| formula | space group | case | method | remark | result |
|---|---|---|---|---|---|
| BAl₃N₃Sb | #156 | - | HSE06 | - | density of states within about 0.2 eV of the Fermi level 0.141 states/eV per atom |
| TiNbP2 | R3m | - | optPBE-vdW | - | density of states within about 0.2 eV of the Fermi level 0.698 states/eV per atom; mean Fermi velocity 3.273 10⁵ m/s |
| NiW₃B₄ | #8 | - | GGA-PBEsol | - | density of states within about 0.2 eV of the Fermi level 0.388 states/eV per atom |
| ZrIrGe | #189 | - | HSE06 | - | density of states within about 0.2 eV of the Fermi level 0.350 states/eV per atom |
| Hf₄GaAlN₂ | #187 | on the lattice of Ti4GaAlN2 | GGA-PBEsol | - | density of states within about 0.2 eV of the Fermi level 0.292 states/eV per atom |
| TiPtIn | #194 | - | HSE06 | - | density of states within about 0.2 eV of the Fermi level 0.440 states/eV per atom; shear modulus (Hill average) 33.35 GPa; Young's modulus (Hill average) 93.54 GPa; elastic constant C11 252.5 GPa; elastic constant C12 165.1 GPa; elastic constant C13 86.94 GPa |
| TiCoGe | #189 | - | LDA | doubtful: the average over energy may be far from the value at the Fermi level itself, and can even change the other way | density of states within about 0.2 eV of the Fermi level 0.819 states/eV per atom |
| NbO | Pm-3m | -0.5% uniaxial strain along [111] | OFR2 | - | density of states within about 0.2 eV of the Fermi level 0.359 states/eV per atom; energy relative to the unstrained cell 0.311 meV/atom; uniaxial stress, positive in tension -1.512 GPa |
| Ce₂O₂Te | #164 | - | PBEsol+SOC | - | density of states within about 0.2 eV of the Fermi level 2.294 states/eV per atom; largest spin moment on one atom 0.807 μB; largest orbital moment on one atom, in size 0.653 μB |
| ScCu₂Ga | #123 | - | SCAN | - | density of states within about 0.2 eV of the Fermi level 0.394 states/eV per atom; mean Fermi velocity 5.838 10⁵ m/s |
| Sn₂TiSe₄Te₂ | #12 | - | HISS | - | density of states within about 0.2 eV of the Fermi level 0.237 states/eV per atom |
| PtAlF₆ | #12 | on the lattice of PtInF6 | r2SCAN+rVV10 | doubtful: the average over energy may be far from the value at the Fermi level itself, and can even change the other way | density of states within about 0.2 eV of the Fermi level 0.690 states/eV per atom |
| CoTeI | #59 | - | LDA | - | density of states within about 0.2 eV of the Fermi level 0.538 states/eV per atom |
| CaSc2In3 | P4/mmm | - | optB86b-vdW | - | density of states within about 0.2 eV of the Fermi level 0.775 states/eV per atom |
| SrLaAu2P2 | P-3m1 | - | HSE12s | - | density of states within about 0.2 eV of the Fermi level 0.314 states/eV per atom |
| Au5Ag | P-6m2 | - | vdW-DF | - | density of states within about 0.2 eV of the Fermi level 0.283 states/eV per atom |
| Au₃Zn₂Al | #65 | - | LDA | - | density of states within about 0.2 eV of the Fermi level 0.231 states/eV per atom |
| Co₇Al₂ | #164 | - | LDA | - | density of states within about 0.2 eV of the Fermi level 1.477 states/eV per atom; spin polarisation near the Fermi level -72.59 %; largest spin moment on one atom 1.541 μB |
| RhNi₂Ag₃ | #123 | on the lattice of RhNi2Zn3 | HSE06 | - | density of states within about 0.2 eV of the Fermi level 0.254 states/eV per atom; spin polarisation near the Fermi level -24.72 %; largest spin moment on one atom 0.829 μB |
| YbNi₄Cd | #216 | - | HSE06 | - | density of states within about 0.2 eV of the Fermi level 0.556 states/eV per atom |
| ZrTiAu₈ | #83 | - | GGA-PBEsol | doubtful | density of states within about 0.2 eV of the Fermi level 0.521 states/eV per atom |
| CdZnGe₂Bi₄ | #82 | -1.5% biaxial strain in the (001) plane | HSE06 | - | density of states within about 0.2 eV of the Fermi level 0.040 states/eV per atom; energy relative to the unstrained cell 2.586 meV/atom; mean in-plane stress, positive in tension -0.843 GPa |
| CuMn₂SnO₆ | #146 | - | GGA-PBEsol | - | density of states within about 0.2 eV of the Fermi level 0.303 states/eV per atom; spin polarisation near the Fermi level 98.34 %; largest spin moment on one atom 3.202 μB |
| ScZr₃N | #221 | - | LAK | - | density of states within about 0.2 eV of the Fermi level 0.981 states/eV per atom |